Calculated properties

Crystal  Symmetry  System  Method  Result
TaNbCo6  P4/mmm  +2.4% biaxial strain in the (100) plane, other dimensions held  DFT-PBE  electronic DOS in a window of about ±0.2 eV centered on the Fermi energy 1.127 states/eV per atom; energy relative to the unstrained structure 21.49 meV atom⁻¹; ⟨σ_∥⟩ (tension positive) 11.55 GPa
aluminium arsenate  P3₁21  with the lattice vectors of GaAsO₄  HSE06@PBE  calculated band gap 5.90 eV